Computed values

HSE06 gives the N-N pair (N_O–N_O) in B1 MgO (charge +3, spin 1/2, about C2v symmetry, nucleus: Mg with 5 O at 1.97 to 2.13 Å and 1 N at 2.17 Å, 2.17 Å from the atom with the most spin, mean of 2 alike) (remark: the isotropic part lacks core polarization) an isotropic hyperfine constant a(²⁵Mg) of -5.70 MHz and an anisotropic ²⁵Mg hyperfine coupling constant b (A∥ = a + 2b) of -1.07 MHz.